Relaxed structures from a DFT study of interstitial N at the metastable form of the coincidence interface of C54 TiSi2(001) with N-terminated TiN(111)

They can include metastable forms and reference structures, such as a clean host or a free molecule. Learned potentials proposed many of the starting structures, and made any amorphous part.

A slab (N77Si80Ti97, net moment 1 μB), relaxed in r2SCAN with the first 59 atoms held:
254
Lattice="11.873 4.1324 0 2.3153 12.3972 0 0 0 33.23" pbc="T T F"
Ti 6.681 12.847 12.448
Ti 1.513 0.639 12.522
Ti 5.979 2.877 12.541
Ti 7.616 5.262 12.514
Ti 4.733 5.464 12.549
Ti 12.098 7.407 12.549
Ti 9.21 7.651 12.517
Ti 6.356 7.856 12.505
Ti 3.435 8.077 12.505
Ti 7.928 10.238 12.548
Ti 5.11 10.427 12.481
Ti 3.102 3.053 12.57
Ti 10.534 5.026 12.566
Ti 1.791 5.681 12.616
Ti 10.799 10.035 12.579
Ti 2.23 10.663 12.608
Ti 12.423 12.433 12.615
Ti 9.538 12.677 12.582
Ti 11.206 15.053 12.567
N 4.486 2.087 13.59
N 1.609 2.26 13.645
N 10.602 6.675 13.614
N 7.726 6.929 13.596
N 1.984 7.333 13.628
N 6.113 4.529 13.705
N 6.452 9.472 13.668
N 5.291 12.108 13.702
N 9.004 4.4 13.827
N 9.258 9.31 13.815
N 3.703 9.65 13.781
N 10.833 11.763 13.75
N 7.948 11.984 13.769
N 2.391 12.278 13.806
N 9.711 14.342 13.759
N 12.093 9.033 13.856
N 12.606 14.183 13.867
N 3.217 4.712 14.22
N 4.814 7.095 14.188
Si 4.128 8.533 15.147
Ti 4.155 11.219 15.131
Si 6.618 12.36 15.052
Ti 9.077 11.016 15.167
Si 8.97 5.514 15.3
Ti 6.744 7.011 15.324
Ti 11.276 15.274 15.314
Si 1.839 1.852 15.378
Ti 4.311 2.91 15.352
Si 6.627 4.293 15.409
Si 4.253 5.746 15.351
Ti 11.431 7.12 15.373
Si 9.136 8.355 15.383
Si 6.536 9.832 15.397
Si 11.361 12.067 15.446
Si 13.204 13.62 15.448
Si 9.004 14.188 15.393
Si 11.645 4.557 15.455
Ti 1.834 7.019 15.526
Si 11.561 9.672 15.485
Si 1.997 4.238 15.583
N 4.492 2.131 6.512
N 1.606 2.35 6.52
N 8.991 4.295 6.523
N 6.107 4.516 6.523
N 3.222 4.738 6.531
N 10.604 6.695 6.522
N 7.722 6.906 6.512
N 4.834 7.121 6.518
N 1.954 7.342 6.543
N 12.217 9.093 6.538
N 9.342 9.304 6.518
N 6.455 9.517 6.503
N 3.566 9.732 6.517
N 10.96 11.694 6.539
N 8.079 11.915 6.509
N 5.188 12.133 6.5
N 2.306 12.348 6.519
N 12.568 14.083 6.536
N 9.697 14.304 6.526
Ti 2.987 1.402 7.331
Ti 11.981 5.747 7.349
Ti 9.1 5.964 7.343
Ti 6.218 6.186 7.342
Ti 7.836 8.576 7.332
Ti 4.951 8.792 7.333
Ti 9.45 10.969 7.347
Ti 6.569 11.188 7.318
Ti 3.688 11.401 7.332
Ti 8.185 13.583 7.337
Ti 7.484 3.575 7.351
Ti 4.6 3.795 7.351
Ti 1.721 4.011 7.361
Ti 3.334 6.402 7.364
Ti 10.717 8.356 7.354
Ti 2.071 9.008 7.37
Ti 12.329 10.752 7.383
Ti 11.067 13.358 7.368
Ti 12.682 15.75 7.356
N 1.493 0.676 8.874
N 5.998 2.849 8.876
N 3.105 3.077 8.881
N 10.494 5.024 8.886
N 7.62 5.236 8.879
N 4.72 5.457 8.894
N 1.838 5.677 8.906
N 12.101 7.426 8.886
N 9.222 7.636 8.881
N 6.335 7.842 8.867
N 3.452 8.063 8.886
N 10.834 10.031 8.911
N 7.962 10.245 8.868
N 5.069 10.464 8.858
N 2.19 10.673 8.89
N 12.447 12.419 8.912
N 9.579 12.639 8.892
N 6.693 12.862 8.865
N 11.199 15.027 8.9
Ti 4.495 2.158 10.019
Ti 1.605 2.348 10.042
Ti 9 4.295 10.035
Ti 10.61 6.686 10.038
Ti 7.711 6.892 10.024
Ti 4.83 7.116 10.024
Ti 9.339 9.3 10.03
Ti 6.451 9.513 10.017
Ti 3.571 9.724 10.036
Ti 8.079 11.912 10.008
Ti 5.183 12.124 9.986
Ti 9.697 14.315 10.037
Ti 6.108 4.52 10.07
Ti 3.228 4.74 10.069
Ti 1.955 7.326 10.096
Ti 12.222 9.089 10.064
Ti 10.96 11.697 10.091
Ti 2.311 12.333 10.059
Ti 12.584 14.076 10.069
N 6.578 11.177 11.228
N 2.993 1.411 11.26
N 7.504 3.576 11.299
N 4.599 3.806 11.309
N 1.727 4.014 11.32
N 12.001 5.738 11.29
N 9.12 5.966 11.294
N 6.206 6.177 11.291
N 3.331 6.391 11.328
N 10.719 8.375 11.299
N 7.827 8.576 11.268
N 4.96 8.772 11.256
N 2.068 9.005 11.328
N 9.433 10.984 11.323
N 3.706 11.385 11.295
N 11.063 13.375 11.332
N 8.192 13.595 11.264
N 12.706 15.745 11.328
N 12.322 10.753 11.353
Ti 3.023 9.068 17.391
Ti 7.818 9.08 17.426
Si 7.785 11.817 17.417
Ti 10.167 13.198 17.437
Ti 5.476 13.252 17.377
Si 7.785 3.538 17.541
Ti 5.462 4.989 17.481
Ti 10.214 4.954 17.461
Si 7.914 6.378 17.538
Si 5.428 7.723 17.486
Si 10.208 10.433 17.542
Si 5.453 10.579 17.471
Si 3.003 11.788 17.473
Si 12.572 14.674 17.525
Si 5.507 2.244 17.579
Si 0.79 2.266 17.621
Si 3.119 3.59 17.595
Si 3.149 6.332 17.562
Si 10.187 7.668 17.582
Ti 12.629 9.088 17.65
Si 12.509 11.763 17.697
Si 3.13 2.188 19.642
Si 10.174 3.583 19.642
Si 5.511 6.379 19.621
Si 3.03 7.728 19.627
Si 7.818 7.713 19.607
Ti 5.437 9.124 19.6
Si 3.104 10.48 19.604
Si 7.865 10.499 19.579
Si 10.153 11.813 19.647
Si 5.388 11.854 19.588
Ti 7.81 13.205 19.647
Si 10.22 14.597 19.648
Ti 0.726 0.797 19.67
Si 0.694 3.545 19.735
Si 5.445 3.569 19.663
Ti 3.106 4.971 19.705
Ti 7.847 4.96 19.653
Si 10.264 6.327 19.653
Ti 10.222 9.078 19.706
Ti 12.556 13.248 19.685
Si 12.609 10.484 19.759
Si 9.068 4.262 21.749
Ti 4.262 7.018 21.735
Ti 9.035 7.04 21.74
Si 6.667 8.413 21.709
Ti 6.613 11.158 21.72
Ti 13.742 15.293 21.743
Si 4.265 1.537 21.786
Ti 1.942 2.898 21.802
Ti 6.677 2.882 21.795
Si 4.32 4.254 21.836
Si 6.618 5.63 21.764
Si 1.878 5.655 21.841
Si 11.415 5.67 21.838
Si 1.91 8.415 21.826
Si 4.23 9.81 21.77
Si 8.96 9.783 21.783
Ti 11.352 11.139 21.847
Si 4.287 12.529 21.799
Si 9.05 12.555 21.817
Si 11.314 13.856 21.85
Si 11.421 8.42 21.909
Si 4.439 5.684 23.849
Si 9.037 5.672 23.827
Si 4.288 8.403 23.762
Si 6.753 9.729 23.823
Si 6.658 12.507 23.841
Si 2.012 1.479 23.869
Si 1.817 4.335 23.914
Si 6.777 4.339 23.934
Si 11.422 4.273 23.868
Ti 6.652 7.082 23.908
Si 8.893 8.427 23.858
Si 13.669 13.986 23.871
Ti 1.976 7.052 24.029
Ti 8.958 11.091 24.025
Ti 4.301 11.173 24.041
Si 11.535 12.397 24.014
Si 8.766 13.831 23.984
Ti 11.414 15.317 23.956
Ti 4.264 2.952 24.076
Ti 11.426 7.006 24.109
Si 11.554 9.728 24.051
Si 3.065 8.987 25.7
Si 9.946 12.684 25.741
Si 3.154 5.234 25.819
Si 5.564 8.776 25.794
Si 10.058 9.074 25.784
Si 0.756 0.823 25.856
Ti 10.028 4.742 25.923
Si 8.65 6.956 25.869
Si 6.618 10.977 25.895
Ti 7.134 2.873 26.025
Si 1.979 3.066 25.981
Ti 5.761 5.351 25.964
Ti 5.721 13.366 26.017
Ti 12.335 13.748 26.003
N 11.439 15.452 26.14
Si 4.518 3.221 26.682

A slab (N76Si80Ti97, net moment 3.8 μB), relaxed in r2SCAN with the first 59 atoms held:
253
Lattice="11.873 4.1324 0 2.3153 12.3972 0 0 0 33.23" pbc="T T F"
Ti 6.681 12.847 12.448
Ti 1.513 0.639 12.522
Ti 5.979 2.877 12.541
Ti 7.616 5.262 12.514
Ti 4.733 5.464 12.549
Ti 12.098 7.407 12.549
Ti 9.21 7.651 12.517
Ti 6.356 7.856 12.505
Ti 3.435 8.077 12.505
Ti 7.928 10.238 12.548
Ti 5.11 10.427 12.481
Ti 3.102 3.053 12.57
Ti 10.534 5.026 12.566
Ti 1.791 5.681 12.616
Ti 10.799 10.035 12.579
Ti 2.23 10.663 12.608
Ti 12.423 12.433 12.615
Ti 9.538 12.677 12.582
Ti 11.206 15.053 12.567
N 4.486 2.087 13.59
N 1.609 2.26 13.645
N 10.602 6.675 13.614
N 7.726 6.929 13.596
N 1.984 7.333 13.628
N 6.113 4.529 13.705
N 6.452 9.472 13.668
N 5.291 12.108 13.702
N 9.004 4.4 13.827
N 9.258 9.31 13.815
N 3.703 9.65 13.781
N 10.833 11.763 13.75
N 7.948 11.984 13.769
N 2.391 12.278 13.806
N 9.711 14.342 13.759
N 12.093 9.033 13.856
N 12.606 14.183 13.867
N 3.217 4.712 14.22
N 4.814 7.095 14.188
Si 4.128 8.533 15.147
Ti 4.155 11.219 15.131
Si 6.618 12.36 15.052
Ti 9.077 11.016 15.167
Si 8.97 5.514 15.3
Ti 6.744 7.011 15.324
Ti 11.276 15.274 15.314
Si 1.839 1.852 15.378
Ti 4.311 2.91 15.352
Si 6.627 4.293 15.409
Si 4.253 5.746 15.351
Ti 11.431 7.12 15.373
Si 9.136 8.355 15.383
Si 6.536 9.832 15.397
Si 11.361 12.067 15.446
Si 13.204 13.62 15.448
Si 9.004 14.188 15.393
Si 11.645 4.557 15.455
Ti 1.834 7.019 15.526
Si 11.561 9.672 15.485
Si 1.997 4.238 15.583
N 4.492 2.131 6.512
N 1.606 2.35 6.52
N 8.991 4.295 6.523
N 6.107 4.516 6.523
N 3.222 4.738 6.53
N 10.604 6.695 6.522
N 7.722 6.906 6.512
N 4.834 7.121 6.518
N 1.954 7.342 6.543
N 12.217 9.093 6.538
N 9.342 9.304 6.518
N 6.456 9.517 6.503
N 3.566 9.732 6.517
N 10.96 11.694 6.539
N 8.079 11.915 6.509
N 5.188 12.133 6.5
N 2.307 12.348 6.519
N 12.568 14.083 6.536
N 9.697 14.304 6.526
Ti 2.987 1.401 7.331
Ti 11.981 5.747 7.349
Ti 9.1 5.964 7.343
Ti 6.218 6.186 7.342
Ti 7.836 8.576 7.332
Ti 4.951 8.792 7.333
Ti 9.45 10.969 7.347
Ti 6.569 11.188 7.318
Ti 3.688 11.401 7.332
Ti 8.185 13.583 7.337
Ti 7.484 3.575 7.351
Ti 4.6 3.794 7.351
Ti 1.721 4.011 7.361
Ti 3.334 6.402 7.363
Ti 10.717 8.356 7.354
Ti 2.071 9.008 7.37
Ti 12.33 10.752 7.383
Ti 11.067 13.358 7.368
Ti 12.682 15.75 7.356
N 1.493 0.676 8.874
N 5.998 2.849 8.876
N 3.106 3.077 8.881
N 10.494 5.024 8.887
N 7.621 5.236 8.879
N 4.721 5.457 8.894
N 1.838 5.677 8.906
N 12.101 7.426 8.886
N 9.222 7.636 8.881
N 6.335 7.842 8.867
N 3.453 8.063 8.886
N 10.834 10.031 8.911
N 7.962 10.245 8.868
N 5.07 10.464 8.858
N 2.19 10.673 8.89
N 12.447 12.419 8.912
N 9.579 12.639 8.891
N 6.693 12.863 8.865
N 11.199 15.027 8.9
Ti 4.495 2.158 10.019
Ti 1.605 2.348 10.042
Ti 9 4.295 10.035
Ti 10.61 6.686 10.038
Ti 7.711 6.892 10.023
Ti 4.83 7.116 10.023
Ti 9.339 9.3 10.03
Ti 6.451 9.513 10.017
Ti 3.571 9.724 10.036
Ti 8.079 11.912 10.008
Ti 5.183 12.124 9.986
Ti 9.697 14.315 10.037
Ti 6.108 4.52 10.07
Ti 3.228 4.74 10.069
Ti 1.956 7.326 10.096
Ti 12.222 9.089 10.064
Ti 10.96 11.697 10.091
Ti 2.311 12.333 10.059
Ti 12.584 14.076 10.069
N 6.578 11.177 11.229
N 2.993 1.411 11.26
N 7.504 3.576 11.299
N 4.599 3.806 11.309
N 1.727 4.014 11.32
N 12.001 5.738 11.29
N 9.12 5.966 11.294
N 6.207 6.178 11.291
N 3.331 6.391 11.327
N 10.719 8.375 11.299
N 7.827 8.576 11.267
N 4.96 8.772 11.255
N 2.068 9.005 11.328
N 9.433 10.984 11.322
N 3.706 11.385 11.295
N 11.063 13.375 11.332
N 8.192 13.595 11.264
N 12.706 15.745 11.328
N 12.322 10.753 11.353
Ti 3.026 9.068 17.389
Ti 7.82 9.082 17.431
Si 7.787 11.813 17.416
Ti 10.167 13.198 17.435
Ti 5.48 13.254 17.38
Si 7.79 3.542 17.539
Ti 5.463 4.996 17.482
Ti 10.217 4.961 17.46
Si 7.917 6.385 17.543
Si 5.431 7.723 17.494
Si 10.209 10.433 17.539
Si 5.458 10.586 17.479
Si 3.012 11.795 17.474
Si 12.571 14.679 17.515
Si 5.501 2.249 17.579
Si 0.789 2.266 17.624
Si 3.121 3.592 17.597
Si 3.151 6.334 17.559
Si 10.187 7.668 17.584
Ti 12.631 9.085 17.65
Si 12.509 11.75 17.694
Si 3.12 2.196 19.648
Si 10.17 3.587 19.628
Si 5.511 6.385 19.641
Si 3.055 7.723 19.625
Si 7.806 7.718 19.622
Ti 5.449 9.124 19.604
Si 3.124 10.476 19.599
Si 7.856 10.499 19.593
Si 10.154 11.817 19.648
Si 5.383 11.859 19.604
Ti 7.804 13.204 19.639
Si 10.214 14.597 19.638
Ti 0.726 0.795 19.674
Si 0.7 3.544 19.744
Si 5.443 3.578 19.665
Ti 3.104 4.976 19.7
Ti 7.836 4.963 19.654
Si 10.263 6.329 19.657
Ti 10.224 9.084 19.7
Ti 12.566 13.249 19.66
Si 12.628 10.479 19.763
Si 9.062 4.261 21.734
Ti 9.037 7.065 21.742
Ti 6.623 11.163 21.745
Ti 13.755 15.294 21.71
Si 4.258 1.515 21.765
Ti 1.931 2.905 21.843
Ti 6.688 2.904 21.793
Si 4.334 4.281 21.805
Si 6.624 5.634 21.806
Si 11.407 5.649 21.846
Ti 4.272 7.032 21.769
Si 1.926 8.413 21.78
Si 6.695 8.439 21.754
Si 4.243 9.814 21.758
Si 8.962 9.806 21.782
Ti 11.363 11.139 21.835
Si 4.281 12.558 21.847
Si 9.045 12.567 21.818
Si 11.341 13.841 21.804
Si 1.89 5.613 21.866
Si 11.397 8.41 21.881
Si 9.002 5.663 23.779
Si 4.495 8.466 23.828
Si 13.702 13.958 23.807
Si 1.943 1.548 23.941
Si 11.327 4.188 23.858
Si 4.355 5.66 23.876
Si 8.793 8.496 23.865
Si 6.693 12.617 23.917
Ti 11.383 15.244 23.895
Ti 4.335 2.892 23.956
Si 6.804 4.328 24.032
Ti 6.664 7.019 23.991
Ti 1.973 7.081 23.969
Si 6.631 9.739 23.95
Si 11.628 9.682 23.982
Ti 8.989 11.148 24.01
Ti 4.288 11.153 24.02
Si 11.559 12.435 23.963
Si 8.829 13.926 23.963
Si 1.89 4.302 24.061
Ti 11.327 7.01 24.06
Si 3.163 8.988 25.721
Si 10.076 9.268 25.7
Si 10.037 12.862 25.696
Si 0.567 0.75 25.779
Si 6.781 11.194 25.808
Ti 9.82 4.692 25.901
Si 2.984 5.855 25.912
Si 9.12 7.109 25.852
Ti 12.522 13.731 25.942
Si 5.001 7.406 26.009
Ti 7.458 2.986 26.132
Ti 5.392 4.891 26.051
Ti 5.396 13.254 26.079
Si 2.97 3.465 26.192
Si 5.045 2.336 26.497

A slab (N76Si80Ti97, net moment 3.4 μB), relaxed in r2SCAN with the first 59 atoms held:
253
Lattice="11.873 4.1324 0 2.3153 12.3972 0 0 0 33.23" pbc="T T F"
Ti 6.681 12.847 12.448
Ti 1.513 0.639 12.522
Ti 5.979 2.877 12.541
Ti 7.616 5.262 12.514
Ti 4.733 5.464 12.549
Ti 12.098 7.407 12.549
Ti 9.21 7.651 12.517
Ti 6.356 7.856 12.505
Ti 3.435 8.077 12.505
Ti 7.928 10.238 12.548
Ti 5.11 10.427 12.481
Ti 3.102 3.053 12.57
Ti 10.534 5.026 12.566
Ti 1.791 5.681 12.616
Ti 10.799 10.035 12.579
Ti 2.23 10.663 12.608
Ti 12.423 12.433 12.615
Ti 9.538 12.677 12.582
Ti 11.206 15.053 12.567
N 4.486 2.087 13.59
N 1.609 2.26 13.645
N 10.602 6.675 13.614
N 7.726 6.929 13.596
N 1.984 7.333 13.628
N 6.113 4.529 13.705
N 6.452 9.472 13.668
N 5.291 12.108 13.702
N 9.004 4.4 13.827
N 9.258 9.31 13.815
N 3.703 9.65 13.781
N 10.833 11.763 13.75
N 7.948 11.984 13.769
N 2.391 12.278 13.806
N 9.711 14.342 13.759
N 12.093 9.033 13.856
N 12.606 14.183 13.867
N 3.217 4.712 14.22
N 4.814 7.095 14.188
Si 4.128 8.533 15.147
Ti 4.155 11.219 15.131
Si 6.618 12.36 15.052
Ti 9.077 11.016 15.167
Si 8.97 5.514 15.3
Ti 6.744 7.011 15.324
Ti 11.276 15.274 15.314
Si 1.839 1.852 15.378
Ti 4.311 2.91 15.352
Si 6.627 4.293 15.409
Si 4.253 5.746 15.351
Ti 11.431 7.12 15.373
Si 9.136 8.355 15.383
Si 6.536 9.832 15.397
Si 11.361 12.067 15.446
Si 13.204 13.62 15.448
Si 9.004 14.188 15.393
Si 11.645 4.557 15.455
Ti 1.834 7.019 15.526
Si 11.561 9.672 15.485
Si 1.997 4.238 15.583
N 4.492 2.131 6.512
N 1.606 2.35 6.52
N 8.991 4.295 6.523
N 6.107 4.516 6.523
N 3.222 4.738 6.53
N 10.604 6.694 6.522
N 7.722 6.906 6.512
N 4.834 7.121 6.518
N 1.954 7.342 6.543
N 12.217 9.093 6.538
N 9.342 9.304 6.518
N 6.456 9.517 6.504
N 3.566 9.732 6.517
N 10.96 11.694 6.539
N 8.079 11.915 6.509
N 5.188 12.133 6.5
N 2.307 12.348 6.519
N 12.568 14.083 6.536
N 9.697 14.304 6.526
Ti 2.987 1.401 7.331
Ti 11.981 5.747 7.349
Ti 9.1 5.964 7.343
Ti 6.218 6.186 7.342
Ti 7.836 8.576 7.332
Ti 4.951 8.792 7.333
Ti 9.45 10.969 7.347
Ti 6.569 11.188 7.318
Ti 3.688 11.401 7.332
Ti 8.185 13.583 7.337
Ti 7.484 3.576 7.351
Ti 4.6 3.795 7.351
Ti 1.721 4.011 7.361
Ti 3.334 6.402 7.363
Ti 10.717 8.356 7.354
Ti 2.071 9.008 7.37
Ti 12.329 10.752 7.383
Ti 11.067 13.358 7.368
Ti 12.682 15.75 7.356
N 1.493 0.676 8.874
N 5.998 2.849 8.876
N 3.105 3.077 8.881
N 10.495 5.024 8.887
N 7.621 5.236 8.879
N 4.72 5.457 8.894
N 1.838 5.677 8.906
N 12.101 7.426 8.886
N 9.222 7.636 8.881
N 6.335 7.842 8.867
N 3.453 8.063 8.886
N 10.834 10.031 8.911
N 7.962 10.245 8.868
N 5.07 10.464 8.858
N 2.19 10.673 8.89
N 12.447 12.419 8.912
N 9.58 12.639 8.891
N 6.693 12.862 8.865
N 11.199 15.027 8.9
Ti 4.495 2.158 10.02
Ti 1.605 2.348 10.042
Ti 9 4.295 10.035
Ti 10.61 6.686 10.038
Ti 7.711 6.892 10.024
Ti 4.83 7.116 10.024
Ti 9.339 9.3 10.03
Ti 6.451 9.513 10.017
Ti 3.571 9.724 10.036
Ti 8.079 11.912 10.008
Ti 5.183 12.124 9.986
Ti 9.697 14.315 10.037
Ti 6.108 4.52 10.07
Ti 3.228 4.74 10.069
Ti 1.956 7.326 10.096
Ti 12.222 9.088 10.064
Ti 10.96 11.697 10.091
Ti 2.311 12.333 10.059
Ti 12.584 14.076 10.069
N 6.578 11.177 11.229
N 2.992 1.411 11.26
N 7.504 3.575 11.299
N 4.599 3.806 11.309
N 1.727 4.014 11.32
N 12.001 5.738 11.29
N 9.12 5.966 11.294
N 6.207 6.178 11.291
N 3.331 6.391 11.328
N 10.719 8.375 11.299
N 7.827 8.576 11.268
N 4.96 8.772 11.256
N 2.069 9.005 11.328
N 9.433 10.984 11.323
N 3.706 11.385 11.295
N 11.063 13.375 11.332
N 8.192 13.595 11.264
N 12.706 15.745 11.328
N 12.322 10.753 11.353
Ti 3.024 9.07 17.38
Ti 7.819 9.081 17.433
Si 7.788 11.809 17.419
Ti 10.168 13.195 17.435
Ti 5.479 13.253 17.386
Si 7.79 3.541 17.535
Ti 5.462 4.993 17.476
Ti 10.216 4.963 17.462
Si 7.914 6.389 17.545
Si 5.429 7.726 17.488
Si 10.209 10.426 17.543
Si 5.456 10.584 17.48
Si 3.01 11.798 17.474
Si 12.571 14.681 17.514
Si 5.501 2.239 17.571
Si 0.788 2.27 17.631
Si 3.12 3.586 17.596
Si 3.151 6.335 17.551
Si 10.188 7.668 17.59
Ti 12.633 9.085 17.657
Si 12.509 11.748 17.698
Si 5.45 3.572 19.64
Si 10.16 3.589 19.629
Ti 7.839 4.962 19.648
Si 5.513 6.379 19.616
Si 3.042 7.732 19.605
Si 7.808 7.719 19.636
Ti 5.446 9.123 19.61
Si 3.114 10.476 19.587
Si 7.864 10.495 19.595
Si 5.381 11.861 19.607
Ti 7.806 13.201 19.637
Si 10.221 14.593 19.635
Ti 0.719 0.796 19.677
Si 3.113 2.198 19.663
Ti 3.097 4.979 19.687
Si 10.262 6.335 19.67
Ti 10.226 9.079 19.711
Si 10.167 11.809 19.653
Ti 12.565 13.252 19.66
Si 0.7 3.54 19.762
Si 12.62 10.483 19.777
Si 9.054 4.271 21.742
Ti 4.263 7.034 21.712
Si 4.23 9.819 21.748
Ti 6.622 11.157 21.742
Ti 13.745 15.299 21.699
Si 4.264 1.489 21.762
Ti 6.676 2.896 21.769
Si 4.335 4.261 21.76
Si 6.624 5.633 21.79
Ti 9.027 7.052 21.767
Si 1.922 8.412 21.787
Si 6.681 8.45 21.767
Si 8.967 9.791 21.786
Si 9.049 12.548 21.8
Si 4.268 12.573 21.835
Si 11.337 13.847 21.807
Ti 1.94 2.921 21.887
Si 1.9 5.626 21.87
Si 11.397 5.647 21.86
Si 11.403 8.403 21.905
Ti 11.375 11.142 21.876
Si 4.241 5.638 23.749
Si 8.957 5.628 23.829
Si 4.441 8.415 23.784
Si 13.644 13.976 23.78
Ti 4.316 2.858 23.929
Si 11.297 4.171 23.867
Si 8.802 8.467 23.884
Si 6.665 12.525 23.897
Si 8.815 13.944 23.907
Ti 11.319 15.263 23.9
Si 1.967 1.563 23.986
Si 6.622 4.352 23.995
Ti 6.632 7.01 23.967
Ti 2.022 7.082 23.989
Si 11.693 9.661 24.016
Si 6.706 9.809 23.95
Ti 9.071 11.142 24.005
Ti 4.226 11.156 23.983
Ti 11.333 6.991 24.076
Si 11.565 12.408 24.055
Si 2.035 4.345 24.208
Si 3.12 9.131 25.662
Si 10.12 9.196 25.703
Si 9.975 13.011 25.726
Si 0.58 0.832 25.761
Ti 9.881 4.661 25.942
Ti 4.924 4.869 25.941
Si 9.108 7.066 25.889
Si 5.01 7.569 26.018
Si 5.495 10.151 26.009
Si 7.556 11.643 25.958
Ti 12.471 13.89 25.956
Ti 7.325 3.156 26.099
Ti 5.427 12.99 26.076
Si 2.902 3.193 26.227
Si 5.039 2.198 26.461
